RuO2 (P42/mnm), double counting: following, bands: pbesol, kelvin: 600 by PBEsol+DMFT at 600 K with no U on the anions => magnetic ions' share of the states at the poorer edge of the gap by DMFT, taken as 0 if there is no gap or a wide band sets it 0.00 %
Sr2SnI3 (P-3m1) by r2SCAN+rVV10 => density 4.50 g/cm³, energy above competing phases 22 meV/atom, cohesive energy 3.54 eV/atom
NaZnBi (Pnma), (010) surface by r2SCAN+rVV10 => surface energy 0.49 J/m2
RhAs$_2$ (rhodium diarsenide) (No. 205), spin-paired calculation by r2SCAN+rVV10 => calculated band gap 0.00 eV [measured: RhAs2 (P21/c): optical gap 1.15 eV (300 K, direct)]
Pd3Si (Pnma) by revTPSS => formation energy -0.65 eV/atom [measured: formation enthalpy -252.3 kJ/mol, or -0.65373 eV/atom]
YbNbSiO5 (P-1) by DFT-r2SCAN => formation energy -3.05 eV/atom
NiPd$_5$In$_2$ (No. 107) by DFT-r2SCAN => calculated band gap 0.00 eV
WIr$_3$Si$_4$ (No. 26) by DFT-r2SCAN => calculated band gap 0.00 eV
CoSnSi$_2$ (No. 127) by DFT-r2SCAN (remark: the magnetic order is undecided) => magnetic moment 0.00 μB/atom
NiTe (nickel(II) telluride) (No. 129) by r2SCAN+rVV10 => density 7.43 g/cm³, energy above competing phases 36 meV/atom, cohesive energy 3.85 eV/atom, states at Fermi level 0.57 per eV per atom [measured: NiTe (P63/mmc): cohesive energy 660 kJ/mol, or 3.42 eV per atom (heats of formation); NiTe (imgreite, P63/mmc): density 8.47 g/cm³ (calculated from X-ray cell)]
TiW$_2$O$_7$ (No. 65) by r2SCAN+U+rVV10 (remark: the magnetic order is undecided) => largest atomic moment 0.65 μB, magnetisation 0.00 T, size of the spin polarisation at Fermi level 0.00 %, lead of parallel spins over the best other order -1 meV per magnetic atom
CoGa$_2$VTe$_6$ (No. 156) by r2SCAN+rVV10 => volume 27.9 Å³/atom